Computed values

B3LYP-D4/C-PCM run on Si-H bond breaking by aqueous NH2O⁻ etchant on silicon (Si(SiH3)2F-H cluster model), extra explicit waters: 3, etchant: 1 M, mechanism: associative (remark: this method missed its lab check) finished: Gibbs free energy increase at 25 °C between the two points that define the ωB97M-V barrier = 85.7 kJ/mol
r²SCAN run on Ag at the Σ13 (31-40)[0001] symmetric tilt grain boundary in hcp Ru, area per solute atom of 0.83 nm² (remark: this method missed its lab check) finished: segregation energy at the most stable site, relative to a substitutional site in bulk Ru (negative = favorable segregation) = -1.22 eV
r2SCAN with semicore states run on amorphous mixed oxide of indium, gallium and zinc in the atomic proportions 5:1:3, In atom (bonded to 6 O at 2.07 to 2.64 Å), defect-free, melt-quenched sample 6 (remark: such values missed their lab check, which had only other elements; a learned potential made the glass) finished: C_Q(¹¹⁵In) = 256 MHz
r2SCAN+rVV10//rev-vdW-DF2 run on reaction Ni(EtCp)2* → Ni(EtCp)* + (EtCp)* on Al/Ni-terminated NiAl(110) precovered with 11.0 H per nm², slab cell with a surface area of 1.64 nm² (remark: the same calculation in rev-vdW-DF2 missed its lab check on clean surfaces' barriers) finished: activation barrier relative to the adsorbed reactant = 0.88 eV
PBEsol on HSE06 geometries run on hexagonal La2O3, Si(La), charge 0, spin 1/2, about Cs symmetry, nucleus: Si with 4 O at 1.65 to 1.68 Å, part of the defect, 3.95 Å from the atom with the most spin (remark: this charge is never the stable one; probably depends on the cell's size) finished: N↑ − N↓ in the atom's Voronoi cell = 0.004 electrons
r2SCAN with HSE06 band edges run on rhombohedral perovskite LaAlO3, N(O), using elemental reference phases for the atomic chemical potentials (remark: not checked against measurements) finished: defect formation enthalpy with the Fermi energy at midgap = 4.98 eV, most stable charge state with the Fermi level at midgap = -1 e
r2SCAN+rVV10 run on β-Si3N4(10-10) with 4.5 NH2 and 4.5 NH per nm², after replacing 3.0 NH2 per nm² by Cl, 1.32 nm² cell finished: E_VBM − E_vac for the upper half of the slab = -5.67 eV, LUMO level of the upper half of the slab relative to vacuum = -1.15 eV
r2SCAN+rVV10 run on P21/c HfO2 with 3.12% of the cations replaced by Si and 3.12% by Ce, fully relaxed Hf30SiCeO64 supercell, one special quasi-random structure finished: mass density = 9.857 g cm⁻³, effective polar optical phonon frequency = 342 cm^-1
rev-vdW-DF2 run on pristine Ir(111), band of the antisymmetric deformation of CH3 bonded to N (mixed with the umbrella of CH3 bonded to N; the higher in wavenumber of 2 such; 16 modes per cell) at the reacting site after the step Ti(NMe2)4 → Ti(NMe2)3* + NMe2*, 1.0 nm² per periodic cell (remark: not checked against measurements; the product may have lower forms) finished: infrared band strength per cell for out-of-plane polarisation = 11 km/mol
HSE06 on r2SCAN+rVV10 geometries run on tetragonal (P42/nmc) HfO2 co-doped with 6.25 at.% Sr and 12.5 at.% Ta (cation basis), fully relaxed Hf26Ta4Sr2O64 supercell, one special quasi-random structure (remark: the same calculation in r2SCAN+rVV10 missed its lab check; the tetragonal cell is distorted, and is tetragonal only on average) finished: E − E_Pca2_1 = 15.9 meV per formula unit
LAK on r2SCAN geometries run on amorphous In-Ga-Zn oxide (In:Ga:Zn = 2:3:1), O atom (bonded to 1 In, 1 Ga and 2 Zn; 3.26 Å from the defect) at an O vacancy (charge 0; the missing O was bonded to 1 In, 1 Ga and 1 Zn; nearest metals In at 1.8 Å, Ga at 2.0 Å, Zn at 2.2 Å, In at 3.3 Å and In at 3.5 Å) (remark: such values missed their lab check; a learned potential made the glass; includes a lasting rearrangement of the glass) finished: oxygen-17 quadrupolar coupling C_Q = -2.71 MHz
r²SCAN run on W on Ga's site near the interface of amorphous HfO2 on amorphous InGaZnO4, 1.4 Å into the amorphous InGaZnO4 from interface 1 (remark: one site in one model; shallow levels aren't counted; includes a wider rearrangement of the stack) finished: stable charge q between the valence and conduction band edges of a-InGaZnO4 = 3 e
r²SCAN run on amorphous indium-zinc oxide (1:5 In:Zn), O atom (bonded to 2 In and 2 Zn; 2.65 Å from the defect) at an O vacancy (charge +2; the missing O was bonded to 1 In and 3 Zn; nearest metals Zn at 1.7 Å, Zn at 1.9 Å, Zn at 2.5 Å, In at 2.7 Å and Zn at 3.3 Å) (remark: not checked against measurements; a learned potential made the glass; includes a lasting rearrangement of the glass; without the cell's charged background, about 0.2 eV higher per unit of positive charge; with the core hole its sign may differ) finished: initial-state contribution to the O 1s binding energy shift from the average over O atoms in the defect-free film = 0.59 eV, initial-state O 1s core-level binding energy shift relative to the same atom in the defect-free structure = 0.29 eV
r2SCAN on HSE06 geometries run on GaN, Zn(Ga)-Al(Ga) associate, charge 0, spin 1/2, about C1 symmetry, nucleus: Al with 4 N at 1.86 to 1.91 Å, part of the defect, 3.83 Å from the atom with the most spin (remark: the isotropic part lacks core polarization) finished: isotropic hyperfine parameter a for ²⁷Al = -2.85 MHz, ²⁷Al dipolar hyperfine coupling b (A_∥ = a_iso + 2b) = 0.16 MHz
PBEsol (partly with r2SCAN force constants) + T-matrix and Boltzmann transport run on ZnTe (space group F-43m), O on Te's site, neutral, O relaxed off the site, 1e20 defects/cm³ (remark: the same calculation in r2SCAN missed its lab check) finished: phonon thermal conductivity k_ph at 300 K for a Casimir length of 20 nm = 2.13 W m-1 K-1, phonon thermal conductivity k_ph at 300 K for a Casimir length of 100 nm = 3.65 W m-1 K-1, phonon thermal conductivity k_ph at 300 K for a Casimir length of 1000 nm = 5.68 W m-1 K-1
r2SCAN+rVV10 on rescaled r2SCAN geometries run on TiSi2 (space group Fddd), bound P–vacancy pair, with the vacancy on the Ti site, (remark: not checked against measurements; the lowest interstitial has a host atom off its site, which may take a high barrier to reach; in the undisturbed crystal it would dissolve less, bind to vacancies more strongly and perhaps move faster) finished: log10 of the vacancy concentration per host atom required to trap 50% of the P at 100 °C = -27.6, log10 of the vacancy concentration per host atom required to trap 50% of the P at 400 °C = -15.3, log10 of the vacancy concentration per host atom required to trap 50% of the P at 800 °C = -9.6